Calculated properties

- Ta3Mo5 in I4mm, neutral Ta vacancy (next to 8 Mo and 6 Ta), 32-atom cell: MGGAC DOS within ~0.4 eV of E_F 0.611 states/eV per atom
- Ni2PdCo in R3m, (11-20) surface plane, 7.7-Å-thick slab: HSE06 (remark: doubtful: the run may have ended in a false, metastable or unconverged electronic or spin state) net magnetization 1.02 μB/atom
- Ir3Co in Imm2: PBEsol volume 13.4 Å³ per atom
- AuKCl2 in C2/m: r2SCAN shortest interatomic distance 2.275 angstrom
- AgZnAsO4 in I-4, (100) surface, 12.4 Å film: r2SCAN ionization potential (IP) 6.86 eV
- Ni3Pt5Co2 in C2/m, (100) surface plane, 4.1-Å-thick slab: PBEsol mean nearest-neighbor separation 2.470 angstrom, height difference between the highest and lowest nuclei in the film 3.102 angstrom, shortest interatomic distance 2.437 angstrom
- V2TaZrGe2 in P4mm, point defect Ta_V^{×}, supercell size: 24 atoms, reference: pure elements: r2SCAN+SOC energy of formation 0.37 eV
- WNi3Zn2 in P4/mmm, (110) surface, 7.5 Å film: r2SCAN-L DOS within ~0.2 eV of E_F 0.682 states/eV per atom